Q: What does r²SCAN+rVV10 give for HgAgBr₃ (Cm, #8)?
A: The volume per atom is 28.7 Å^3/atom.